DFT results

[r2SCAN] Co4Ta2Si3Ge (Amm2), on the lattice of Co4V2Si3Ge: mean distance to the nearest neighbour = 2.321 Å, mean distance from the Ta site to its 16 nearest neighbours = 2.929 Å
[r2SCAN] rhombohedral ordered Ba0.5Sr0.5TlI3 (R3), +4.5% uniaxial strain along [0001], other dimensions held: hole mass (harmonic mean over directions) = 1.039 m_e, median energy of the optical transitions = 6.219 eV, energy relative to the unstrained cell = 4.478 meV/atom, uniaxial stress, positive in tension = 0.684 GPa
[PBEsol] tetragonal PSiTa (P4/nmm): lowest optical phonon at the zone centre (negative if imaginary) = 96.33 cm⁻¹
[SCAN] trigonal Ba2MnO3 (P-3m1): largest spin moment on one atom = 4.543 μB
[MACE-MPA-0 (machine-learned potential)] monoclinic ordered YTa0.75Nb0.25O4 (C2): lowest optical phonon at the zone centre (negative if imaginary) = 85.46 cm⁻¹
[r2SCAN] orthorhombic S2Sc3Si (Immm), +0.5% biaxial strain in the (001) plane: longest distance from S to its first shell of neighbours = 2.669 Å, strain normal to the (001) plane = -0.295 %
[PBEsol] rhombohedral ordered SnS0.4Se0.4Te0.2 (R3m), -0.8% biaxial strain in the (10-10) plane: volume = 25.9 Å³ per atom
[LDA] orthorhombic AgAuPd2W2 (Imma): density of states within about 0.4 eV of the Fermi level = 0.471 states/eV per atom